Calculated properties

Crystal & Symmetry & experiment & Method & Result \\
\hline
NdC2O6 & No. 15 & - & DFT-r2SCAN & density 4.09 g/cm³; energy above competing phases 112 meV/atom; states at Fermi level 0.28 per eV per atom \\
Ag2S2O5 & No. 5 & - & r²SCAN+rVV10 & density 4.62 g/cm³; energy above competing phases 60 meV/atom; cohesive energy 3.90 eV/atom \\
Rh3WAs5 & No. 11 & - & r²SCAN+rVV10 & density 9.55 g/cm³; energy above competing phases 102 meV/atom; cohesive energy 4.98 eV/atom; states at Fermi level 0.35 per eV per atom \\
Ca2LaGaS5 & P4/mmm & - & DFT-r2SCAN & density 3.57 g/cm³; energy above competing phases 222 meV/atom; cohesive energy 4.67 eV/atom \\
Ga2Be3Co4 & No. 123 & - & DFT-r2SCAN & density 7.20 g/cm³; energy above competing phases 60 meV/atom; cohesive energy 4.14 eV/atom; states at Fermi level 0.55 per eV per atom \\
AcCoO3 & C2/c & - & r²SCAN+U & density 8.94 g/cm³; energy above competing phases -64 meV/atom \\
ZrBa2PoO6 & No. 225 & - & DFT-r2SCAN & density 6.95 g/cm³; cohesive energy 5.65 eV/atom \\
baria (BaO) & No. 215 & BaO (Fm-3m): density 5.992 g/cm³, cohesive energy 984 kJ/mol (heats of formation) & DFT-r2SCAN & density 4.26 g/cm³; energy above competing phases 250 meV/atom; cohesive energy 4.95 eV/atom \\